Computed values

| Compound | Symmetry | System | Functional | Remark | Result |
|---|---|---|---|---|---|
| gas-phase ion-pair dissociation e⁻ + WOBr₄ → WBr₄⁺ + O⁻ + e⁻ | - | - | CCSD(T)//ωB97X-D3(BJ) | not checked against measurements; some of this molecule's thresholds have a large triples correction | thermochemical threshold energy at 0 K 12.39 eV |
| Pca2_1 Hf₀.₅Zr₀.₅O₂ (011) slab in vacuum (12 cation layers) | - | adsorbed OH⁻/H⁺ pairs at 1 per 37 Å² (anion on the positive face, cation on the negative), alternately stacked Hf and Zr planes, polar direction parallel to c | LDA on r2SCAN+rVV10 geometries | not checked against measurements | surface energy (mean of both faces, relative to the crystal and free H2O at 0 K) 1.3 J/m²; energy relative to the bulk monoclinic (P21/c) phase and free H2O at 0 K 287.1 meV per cation; energy of the crystal that it was cut from relative to the bulk monoclinic (P21/c) phase 43.3 meV per cation |
| gaseous Mo(C2H4)(CO)2⁻ | - | doublet, anion of: dicarbonyl(ethylene)molybdenum | ωB97X-D3(BJ) | - | zero-point energy 1.837 eV |
| Ca4Pd4Si3 | C2/c | r2SCAN structure, axes b < c < a | r2SCAN + spin-orbit coupling + Boltzmann transport with a constant mean free path | not checked against measurements | transverse orbital magnetoresistance Δρ/ρ (averaged over three axes, with field times mean free path at 100 T nm) 4.9 %; transverse orbital magnetoresistance Δρ/ρ (averaged over three axes, with field times mean free path at 1000 T nm) 120 %; longitudinal orbital magnetoresistance Δρ/ρ (averaged over three axes, with field times mean free path at 100 T nm) 2.7 %; longitudinal orbital magnetoresistance Δρ/ρ (averaged over three axes, with field times mean free path at 1000 T nm) 48 % |